Simulation summary

[HSE06 ΔSCF on r²SCAN+rVV10 geometries] monoclinic HfO2(-111) hydroxylated to 2.3 bridged and 2.3 terminal OH groups/nm², surface Hf atom (bonded to 6 O, and to N of the adsorbate; 1.8 Å below the adsorbate-free surface's top heavy atom) beside the adsorbed product of the step O-Hf(NMe2)3* → O-HfH(NMe2)2* + MeN=CH2 (earlier: Hf(NMe2)4 binds at O-H and loses NMe2 as HNMe2), adsorbed at an areal density of 0.76/nm² (remark: its lab check passed, but had no case like this; the product may have lower forms; less sure for a transition metal in a compound): binding energy offset of the hafnium 4f7/2 photoemission peak from the substrate's own peak = 0.03 eV
[r²SCAN ΔSCF on r²SCAN+rVV10 geometries] (111) surface of TiN with a full NH overlayer where the next nitrogen layer would lie, Hf atom (in Cl3Hf; bonded to 3 Cl, and to 3 N of the surface) of the adsorbed product of the step N-H* + HfCl4 → N-HfCl3* + HCl, adsorbed at an areal density of 1.08/nm² (remark: not checked against measurements; an idealized termination; the product may have lower forms; less sure for a transition metal in a compound): ΔEB(Hf 4f7/2) relative to Hf bound to 4 Cl in HfCl4(g), with the adsorbate-free work function φ added to the Fermi-referenced EB = -5.62 eV, Hf 4f7/2 BE shift due to initial-state effects, relative to Hf with bonds to 4 Cl in HfCl4 vapor, with the adsorbate-free surface's WF added = -3.22 eV, Hf 4f7/2 binding-energy shift due to final-state effects, relative to hafnium bonded to 4 chlorine atoms in gaseous HfCl4, after adding the work function of the surface without adsorbates = -2.40 eV
[r²SCAN ΔSCF on r²SCAN+rVV10 geometries] hydroxylated α-Al2O3(0001), with 15.3 bridging OH per nm², Hf atom (in C9H24HfN3; bonded to 3 N, and to 3 O of the surface) of the adsorbed product of the step O-H* + Hf(NEtMe)4 → O-Hf(NEtMe)3* + HNEtMe, coverage 0.73 per nm² (remark: not checked against measurements; the product may have lower forms; less sure for a transition metal in a compound): Hf 4f7/2 core-level shift (CLS) referenced to Hf coordinated by 4 N in the free Hf(NEtMe)4 molecule = -0.97 eV, initial-state part of the Hf 4f7/2 shift (relative to Hf bonded to 4 N in gaseous Hf(NEtMe)4) = -0.32 eV, final-state (screening) part of the Hf 4f7/2 shift (relative to Hf bonded to 4 N in gaseous Hf(NEtMe)4) = -0.65 eV
[r²SCAN ΔSCF on r²SCAN+rVV10 geometries] p(2×1)-O/Mo(110) (0.5 ML, threefold hollow), Hf atom (in C11H13Hf; bonded to 11 C, and to 2 O of the surface) of reacted HfCp2Me2 (split into C11H13Hf (on O) and CH3 (on Mo)), adsorbed at an areal density of 0.89/nm² (remark: not checked against measurements; other products may be lower; less sure for a transition metal in a compound): core-level Hf 4f7/2 binding-energy shift (relative to Hf bonded to 12 C in gaseous HfCp2Me2, after adding the adsorbate-free surface's work function) = 0.26 eV, initial-state part of the Hf 4f7/2 shift (relative to Hf bonded to 12 C in gaseous HfCp2Me2, after adding the adsorbate-free surface's work function) = 2.08 eV, final-state (screening) part of the Hf 4f7/2 shift (relative to Hf bonded to 12 C in gaseous HfCp2Me2, after adding the adsorbate-free surface's work function) = -1.82 eV
[PBEsol ΔSCF on r²SCAN+rVV10 geometries] pristine GaAs (110) facet, Hf atom (in Cl3Hf; bonded to 3 Cl, and to As of the surface) of the adsorbed product of the step HfCl4 → HfCl3* + Cl*, adsorbed at an areal density of 0.74/nm² (remark: not checked against measurements; the product may have lower forms; less sure, as electrons probably drifted into a level that the hole pulls down; less sure for a transition metal in a compound): Hf 4f7/2 core-level shift with respect to Hf bound to 4 Cl atoms in gaseous HfCl4 = -2.18 eV
[r²SCAN ΔSCF on r²SCAN+rVV10 geometries] hydroxylated α-cristobalite SiO2(101) (single silanols, 4.9 OH/nm²), Hf atom (in Br2HHfS; bonded to S and 2 Br, and to 2 O of the surface) of the adsorbed product of the step O-HfBr3* + H2S → O-HfBr2(SH)* + HBr (earlier: HfBr4 binds at O-H and loses Br as HBr), adsorbed at an areal density of 0.61/nm² (remark: not checked against measurements; the product may have lower forms; less sure for a transition metal in a compound): Hf 4f7/2 core-level shift with respect to Hf bound to 4 Br atoms in gaseous HfBr4 = -1.01 eV, initial-state contribution to the hafnium 4f7/2 chemical shift from hafnium with 4 bonded bromine neighbours in HfBr4 vapour = -0.56 eV, final-state effect on the Hf 4f7/2 core-electron binding energy shift from Hf bonded to 4 Br in gaseous HfBr4 = -0.45 eV
[r²SCAN ΔSCF on r²SCAN+rVV10 geometries] pristine RuAl (110) facet, Hf atom (bonded to 4 Cl, and to Al of the surface) of intact adsorbed HfCl4, adsorbed at an areal density of 1.00/nm² (remark: not checked against measurements; at best metastable, as a reacted form is lower; less sure for a transition metal in a compound): ΔEB(Hf 4f7/2) relative to Hf bound to 4 Cl in HfCl4(g), with the adsorbate-free work function φ added to the Fermi-referenced EB = -3.92 eV, Hf 4f7/2 BE shift due to initial-state effects, relative to Hf with bonds to 4 Cl in HfCl4 vapor, with the adsorbate-free surface's WF added = -0.74 eV, Hf 4f7/2 binding-energy shift due to final-state effects, relative to hafnium bonded to 4 chlorine atoms in gaseous HfCl4, after adding the work function of the surface without adsorbates = -3.18 eV
[HSE06 ΔSCF on r²SCAN+rVV10 geometries] (0001) surface of β-Si3N4 with NH2 and NH coverages of 6.0 and 6.0 nm⁻², Hf atom (bonded to 4 I, and to N of the surface) of intact adsorbed HfI4, adsorbed at an areal density of 0.67/nm² (remark: not checked against measurements; less sure, as electrons probably drifted into a level that the hole pulls down; less sure for a transition metal in a compound): Hf 4f7/2 core-level shift with respect to Hf bound to 4 I atoms in gaseous HfI4 = -2.12 eV
[HSE06 ΔSCF on r²SCAN+rVV10 geometries] pristine AlN (10-10) facet, Hf atom (bonded to 4 Cl, and to 2 N of the surface) of intact adsorbed HfCl4, adsorbed at an areal density of 1.08/nm² (remark: not checked against measurements; less sure, as electrons probably drifted into a level that the hole pulls down; less sure for a transition metal in a compound): Hf 4f7/2 core-level shift with respect to Hf bound to 4 Cl atoms in gaseous HfCl4 = -1.91 eV
[r²SCAN ΔSCF on r²SCAN+rVV10 geometries] pristine InP (110) facet, Hf atom (bonded to 4 Cl, and to P of the surface) of intact adsorbed HfCl4, adsorbed at an areal density of 0.68/nm² (remark: not checked against measurements; less sure, as electrons probably drifted into a level that the hole pulls down; less sure for a transition metal in a compound): Hf 4f7/2 core-level shift with respect to Hf bound to 4 Cl atoms in gaseous HfCl4 = -2.42 eV, final-state effect on the Hf 4f7/2 core-electron binding energy shift from Hf bonded to 4 Cl in gaseous HfCl4 = -2.13 eV
[r²SCAN ΔSCF on r²SCAN+rVV10 geometries] hydroxylated monoclinic ZrO2(-111) surface (4.5 bridging OH/nm²), Hf atom (in Cl3Hf; bonded to 3 Cl, and to 3 O of the surface) of the adsorbed product of the step O-H* + HfCl4 → O-HfCl3* + HCl, adsorbed at an areal density of 0.75/nm² (remark: not checked against measurements; the product may have lower forms; less sure for a transition metal in a compound): Hf 4f7/2 core-level shift with respect to Hf bound to 4 Cl atoms in gaseous HfCl4 = -2.90 eV, initial-state contribution to the hafnium 4f7/2 chemical shift from hafnium with 4 bonded chlorine neighbours in HfCl4 vapour = -1.66 eV, final-state effect on the Hf 4f7/2 core-electron binding energy shift from Hf bonded to 4 Cl in gaseous HfCl4 = -1.24 eV
[HSE06 ΔSCF on r²SCAN+rVV10 geometries] gaseous hafnium tetraiodide (HfI4), Hf atom (bonded to 4 I), isolated molecule (remark: its lab check passed, but lacked some of these elements; less sure for a transition metal in a compound): Hf 4f7/2 core-level shift with respect to Hf bound to 4 Cl atoms in gaseous HfCl4 = -0.93 eV